First-principles data

1. BN (P6̄m2), neutral N self-interstitial (Nᵢ), 36-atom supercell, N-rich conditions: rev-vdW-DF2 E_f 5.06 eV
2. ordered In₁.₅Ga₀.₅O₃ (R3), neutral In monovacancy (V_In) (site 2 of 3), 40-atom supercell, elemental reference states: PBE+D3 (remark: doubtful: it includes the strain energy of another functional's geometry) E_f 8.41 eV
3. ordered SnS₁.₅Te₀.₅(1 1 0) slab (Imm2), 10.9 Å thick: PBE surface energy σ 0.21 J m-2
4. PtCuAl₄ (P4/mmm): PBE electronic DOS in a window of about ±0.4 eV centered on the Fermi energy 0.346 states/eV per atom
5. 2H-SiC (P63mc), (10-10) surface, 16.1 Å film, hydrogen-capped: PBE ionization energy 4.93 eV
6. NbNiSi (F-43m): r2SCAN electronic DOS in a window of about ±0.2 eV centered on the Fermi energy 0.870 states/eV per atom, average Fermi velocity 3.312 10⁵ m/s
7. Al₆P₄SbAs(0 1 0) slab (Cm), 17.9 Å thick: PBEsol E_vac − E_CBM 4.57 eV
8. wurtzite CdSe(101̄0) slab (P6₃mc), 11.4 Å thick: PBE+D3(BJ) E_vac − E_CBM 4.49 eV; vs experiment: CdSe (hexagonal, P63mc): electron affinity 4.95 eV
9. LiH(0 0 1) slab (Fm3̄m), 16.1 Å thick: SevenNet-0 (machine-learned potential) surface energy σ 0.11 J m-2
10. TiSiC₂ (P3m1), neutral Ti self-interstitial (Tiᵢ), 36-atom supercell, elemental reference states: SevenNet-l3i5 (machine-learned potential) E_f -1.38 eV
11. wurtzite Si₀.₅Ge₀.₅ (P6₃mc): HSE06@PBE calculated minimum direct band gap 1.070 eV
12. ordered InTe₀.₅Se₀.₅ (Cm), two-dimensional (2D) nanosheet, layer count 1: PBE+D3(BJ) calculated minimum direct band gap 1.475 eV
13. PbGe₃ (P4̄m2), neutral Pb monovacancy (V_Pb), 32-atom supercell, Ge-rich conditions: PBE E_f 1.76 eV
14. RuCoSi2, (100) film, about 9 Å thick: r2SCAN electron work function 4.41 eV
15. ZrGeSi4N8 (Pm): GFN1-xTB (tight binding) Debye characteristic temperature from elastic data 519.3 K
16. NbWS2Se2 (Pm), sheet, 2 layers: PBEsol electronic DOS in a window of about ±0.2 eV centered on the Fermi energy 0.408 states/eV per atom
17. SrAgAs(112̄0) slab (P6₃/mmc), 6.7 Å thick: r2SCAN ionization energy 4.08 eV
18. Al6PAs3Sb2 (Pmm2), neutral Sb vacancy (site 1 of 2), 24-atom cell: WC (remark: doubtful: the moment doesn't fit the electron count, so bands are partly filled on this k-mesh) net magnetic moment of the simulation cell (spin only) 0.852 Bohr magnetons, highest spin moment of any atom 0.054 Bohr magnetons
19. ordered W₀.₅Mo₀.₅O₃ (Pm), two-dimensional (2D) nanosheet, 2 layers thick: rev-vdW-DF2 average nearest-neighbour interatomic distance 1.787 Å, vertical distance between the top and bottom atoms 13.56 Å, average spacing between neighboring layers 7.210 Å
20. ordered MoSTe₀.₅Se₀.₅ (P3m1), neutral S monovacancy (V_S) (site 4 of 4), 36-site supercell: rev-vdW-DF2 mean radial shift ⟨Δr⟩ of the defect's first neighbours (negative if inward) 0.029 Å, maximum host-atom displacement 0.138 Å
21. HfSnSi₂O₈ (I4̄m2): PBEsol volume 10.7 A^3/atom
22. TiO₂(0 0 1) slab (Pnma), 9.0 Å thick: LDA+U E_vac − E_CBM 3.83 eV; vs experiment: TiO2 (phase not stated): electron affinity 4.1 eV
23. Ag3AsS4 (P-43m), neutral Ag interstitial, 32-atom cell, from the pure elements: LDA (remark: doubtful: it includes the strain energy of another functional's geometry) E_f 0.05 eV
24. CsVBr3 (P63/mmc), (11-20) surface, 14.9 Å film: PBEsol (remark: not the ground state) highest spin moment of any atom 2.444 Bohr magnetons